With r²SCAN, we obtain for an O atom (of a hydroxyl; neighbours Ga at 1.87 Å (which has 3 O), In at 2.18 Å (5 O); H at 0.984 Å; 0.98 Å from the defect) at an O vacancy holding two H (charge +2; as one H on metal and a hydroxyl; the missing O was bonded to 3 In and 1 Ga; nearest metals Ga at 1.9 Å, In at 2.3 Å, In at 2.4 Å, In at 2.6 Å and In at 3.5 Å) in a-InGaZnO4 (low density, 5.53 g/cc) (remark: not checked against measurements; a learned potential made the glass; includes a lasting rearrangement of the glass; without the cell's charged background, about 0.2 eV higher per unit of positive charge; with the core hole its sign may differ) an initial-state O 1s binding-energy shift (relative to its element's mean in the defect-free film) of 0.74 eV and an initial-state O 1s binding-energy shift (relative to the same atom without the defect) of 1.27 eV.